{"formula": "tellurantimony (Sb2Te3)", "xc": "rev-vdW-DF2", "calculated offset of the lowest direct gap above the band gap Eg in a free-standing single layer [eV]": 0.13, "isolated-layer ionization energy IE (work function if metallic) [eV]": 5.17, "ΔE_vac across an isolated layer [eV]": 0.00, "calculated band gap shift of the free-standing single layer relative to the bulk [eV]": 0.72, "isolated-layer net areal moment density m/A [μB per nm²]": 0}
{"formula": "Bi3Al2Te3I2Br7", "sg": "Cm", "xc": "rev-vdW-DF2", "calculated offset of the lowest direct gap above the band gap Eg in a free-standing single layer [eV]": 0.27, "isolated-layer ionization energy IE (work function if metallic) [eV]": 6.07, "ΔE_vac across an isolated layer [eV]": 2.73, "calculated band gap shift of the free-standing single layer relative to the bulk [eV]": -0.87, "isolated-layer net areal moment density m/A [μB per nm²]": 0}
{"formula": "Zr5S9Cl2", "sg": "C2/m", "xc": "r2SCAN+rVV10", "calculated offset of the lowest direct gap above the band gap Eg in a free-standing single layer [eV]": 0.00, "isolated-layer ionization energy IE (work function if metallic) [eV]": 7.05, "ΔE_vac across an isolated layer [eV]": 0.00, "calculated band gap shift of the free-standing single layer relative to the bulk [eV]": 0.18, "isolated-layer net areal moment density m/A [μB per nm²]": 0}
{"formula": "Te2SO7", "sg": "Pmn21", "xc": "r2SCAN+rVV10", "calculated offset of the lowest direct gap above the band gap Eg in a free-standing single layer [eV]": 0.20, "isolated-layer ionization energy IE (work function if metallic) [eV]": 8.56, "ΔE_vac across an isolated layer [eV]": 0.00, "calculated band gap shift of the free-standing single layer relative to the bulk [eV]": -0.04, "isolated-layer net areal moment density m/A [μB per nm²]": 0}
{"formula": "LiMg3S2Br3", "sg": "P3m1", "xc": "r2SCAN+rVV10", "calculated offset of the lowest direct gap above the band gap Eg in a free-standing single layer [eV]": 0.00, "isolated-layer ionization energy IE (work function if metallic) [eV]": 6.35, "ΔE_vac across an isolated layer [eV]": 2.88, "calculated band gap shift of the free-standing single layer relative to the bulk [eV]": -0.94, "exfoliation energy [meV Å⁻²]": 21.5}
{"formula": "β-ZrNCl", "xc": "rev-vdW-DF2", "calculated offset of the lowest direct gap above the band gap Eg in a free-standing single layer [eV]": 0.21, "isolated-layer ionization energy IE (work function if metallic) [eV]": 6.86, "ΔE_vac across an isolated layer [eV]": 0.00, "calculated band gap shift of the free-standing single layer relative to the bulk [eV]": 0.16, "isolated-layer net areal moment density m/A [μB per nm²]": 0}
{"formula": "alpha-ZrNI", "sg": "Pmmn", "xc": "r2SCAN+D3", "calculated offset of the lowest direct gap above the band gap Eg in a free-standing single layer [eV]": 0.00, "isolated-layer ionization energy IE (work function if metallic) [eV]": 6.19, "ΔE_vac across an isolated layer [eV]": 0.00, "calculated band gap shift of the free-standing single layer relative to the bulk [eV]": 0.09, "isolated-layer net areal moment density m/A [μB per nm²]": 0}
{"formula": "SiAs2O5", "sg": "P-421m", "xc": "r2SCAN+rVV10", "calculated offset of the lowest direct gap above the band gap Eg in a free-standing single layer [eV]": 0.00, "isolated-layer ionization energy IE (work function if metallic) [eV]": 6.57, "ΔE_vac across an isolated layer [eV]": 0.00, "calculated band gap shift of the free-standing single layer relative to the bulk [eV]": 0.86, "isolated-layer net areal moment density m/A [μB per nm²]": 0}
{"formula": "LuOBr", "sg": "P4/nmm", "xc": "optB86b-vdW", "calculated offset of the lowest direct gap above the band gap Eg in a free-standing single layer [eV]": 0.00, "isolated-layer ionization energy IE (work function if metallic) [eV]": 7.28, "ΔE_vac across an isolated layer [eV]": 0.00, "calculated band gap shift of the free-standing single layer relative to the bulk [eV]": 0.24, "isolated-layer net areal moment density m/A [μB per nm²]": 0}
{"formula": "BiSbSi2Se6", "sg": "R3", "xc": "rev-vdW-DF2", "calculated offset of the lowest direct gap above the band gap Eg in a free-standing single layer [eV]": 0.30, "isolated-layer ionization energy IE (work function if metallic) [eV]": 5.75, "ΔE_vac across an isolated layer [eV]": 0.00, "calculated band gap shift of the free-standing single layer relative to the bulk [eV]": 0.83, "isolated-layer net areal moment density m/A [μB per nm²]": 0}
{"formula": "Zn2P2Se6", "sg": "P-1", "xc": "r2SCAN+rVV10", "calculated offset of the lowest direct gap above the band gap Eg in a free-standing single layer [eV]": 0.01, "isolated-layer ionization energy IE (work function if metallic) [eV]": 6.12, "ΔE_vac across an isolated layer [eV]": 0.00, "calculated band gap shift of the free-standing single layer relative to the bulk [eV]": 0.38, "isolated-layer net areal moment density m/A [μB per nm²]": 0}
{"formula": "Mg(BF4)2", "sg": "P-3m1", "xc": "vdW-DF-cx", "calculated offset of the lowest direct gap above the band gap Eg in a free-standing single layer [eV]": 0.00, "isolated-layer ionization energy IE (work function if metallic) [eV]": 9.89, "ΔE_vac across an isolated layer [eV]": 0.00, "calculated band gap shift of the free-standing single layer relative to the bulk [eV]": -0.06, "isolated-layer net areal moment density m/A [μB per nm²]": 0}
{"formula": "TlBiSBr2", "sg": "P21/m", "xc": "rev-vdW-DF2", "calculated offset of the lowest direct gap above the band gap Eg in a free-standing single layer [eV]": 0.00, "isolated-layer ionization energy IE (work function if metallic) [eV]": 6.75, "ΔE_vac across an isolated layer [eV]": 0.00, "calculated band gap shift of the free-standing single layer relative to the bulk [eV]": 0.05, "isolated-layer net areal moment density m/A [μB per nm²]": 0}
{"formula": "As2Te3", "sg": "Cm", "xc": "r2SCAN+rVV10", "calculated offset of the lowest direct gap above the band gap Eg in a free-standing single layer [eV]": 0.12, "isolated-layer ionization energy IE (work function if metallic) [eV]": 5.29, "ΔE_vac across an isolated layer [eV]": 0.39, "calculated band gap shift of the free-standing single layer relative to the bulk [eV]": 1.56, "isolated-layer net areal moment density m/A [μB per nm²]": 0}
{"formula": "PdTeSe", "sg": "P3m1", "xc": "r2SCAN+rVV10", "calculated offset of the lowest direct gap above the band gap Eg in a free-standing single layer [eV]": 0.50, "isolated-layer ionization energy IE (work function if metallic) [eV]": 5.23, "ΔE_vac across an isolated layer [eV]": 0.87, "calculated band gap shift of the free-standing single layer relative to the bulk [eV]": 0.47, "isolated-layer net areal moment density m/A [μB per nm²]": 0}
{"formula": "CdI2-type MgI2", "xc": "r2SCAN+rVV10", "calculated offset of the lowest direct gap above the band gap Eg in a free-standing single layer [eV]": 0.47, "isolated-layer ionization energy IE (work function if metallic) [eV]": 6.74, "ΔE_vac across an isolated layer [eV]": 0.00, "calculated band gap shift of the free-standing single layer relative to the bulk [eV]": 0.19, "isolated-layer net areal moment density m/A [μB per nm²]": 0}
{"formula": "LiBiPoI2", "sg": "P63mc", "xc": "optB86b-vdW", "calculated offset of the lowest direct gap above the band gap Eg in a free-standing single layer [eV]": 0.04, "isolated-layer ionization energy IE (work function if metallic) [eV]": 6.10, "ΔE_vac across an isolated layer [eV]": 1.62, "calculated band gap shift of the free-standing single layer relative to the bulk [eV]": 0.24, "isolated-layer net areal moment density m/A [μB per nm²]": 0}
{"formula": "RhSeCl", "sg": "P63mc", "xc": "r2SCAN+rVV10", "calculated offset of the lowest direct gap above the band gap Eg in a free-standing single layer [eV]": 0.20, "isolated-layer ionization energy IE (work function if metallic) [eV]": 6.34, "ΔE_vac across an isolated layer [eV]": 0.68, "calculated band gap shift of the free-standing single layer relative to the bulk [eV]": 0.51, "isolated-layer net areal moment density m/A [μB per nm²]": 0}
{"formula": "AsP", "sg": "Cmc21", "xc": "r2SCAN+rVV10", "calculated offset of the lowest direct gap above the band gap Eg in a free-standing single layer [eV]": 0.00, "isolated-layer ionization energy IE (work function if metallic) [eV]": 5.03, "ΔE_vac across an isolated layer [eV]": 0.00, "calculated band gap shift of the free-standing single layer relative to the bulk [eV]": 0.88, "isolated-layer net areal moment density m/A [μB per nm²]": 0}
{"formula": "NbS2ICl", "sg": "Cm", "xc": "r2SCAN+rVV10", "calculated offset of the lowest direct gap above the band gap Eg in a free-standing single layer [eV]": 0.14, "isolated-layer ionization energy IE (work function if metallic) [eV]": 5.72, "ΔE_vac across an isolated layer [eV]": 0.29, "calculated band gap shift of the free-standing single layer relative to the bulk [eV]": 0.19, "isolated-layer net areal moment density m/A [μB per nm²]": 0}
{"formula": "TlBiSeI2", "sg": "P21/m", "xc": "r2SCAN+rVV10", "calculated offset of the lowest direct gap above the band gap Eg in a free-standing single layer [eV]": 0.00, "isolated-layer ionization energy IE (work function if metallic) [eV]": 6.20, "ΔE_vac across an isolated layer [eV]": 0.00, "calculated band gap shift of the free-standing single layer relative to the bulk [eV]": 0.00, "isolated-layer net areal moment density m/A [μB per nm²]": 0}
{"formula": "InOCl", "sg": "Pmmn", "xc": "rev-vdW-DF2", "calculated offset of the lowest direct gap above the band gap Eg in a free-standing single layer [eV]": 0.22, "isolated-layer ionization energy IE (work function if metallic) [eV]": 7.88, "ΔE_vac across an isolated layer [eV]": 0.00, "calculated band gap shift of the free-standing single layer relative to the bulk [eV]": 0.31, "isolated-layer net areal moment density m/A [μB per nm²]": 0}
{"formula": "LiAg2TaTe4", "sg": "P-42m", "xc": "r2SCAN+rVV10", "calculated offset of the lowest direct gap above the band gap Eg in a free-standing single layer [eV]": 0.00, "isolated-layer ionization energy IE (work function if metallic) [eV]": 5.04, "ΔE_vac across an isolated layer [eV]": 0.00, "calculated band gap shift of the free-standing single layer relative to the bulk [eV]": 0.40, "isolated-layer net areal moment density m/A [μB per nm²]": 0}
{"formula": "AsTe2", "sg": "C2", "xc": "r2SCAN+rVV10", "calculated offset of the lowest direct gap above the band gap Eg in a free-standing single layer [eV]": 0.33, "isolated-layer ionization energy IE (work function if metallic) [eV]": 4.86, "ΔE_vac across an isolated layer [eV]": 0.00, "calculated band gap shift of the free-standing single layer relative to the bulk [eV]": 0.51, "isolated-layer net areal moment density m/A [μB per nm²]": 0}